Calculated properties

The (110) surface plane of tetragonal Al8Mn4Y [I4/mmm] (a half layer of Mn termination above 2 Al) was studied in r2SCAN, where its site-projected magnetic moment of the outermost Mn atoms equals 3.87 μB.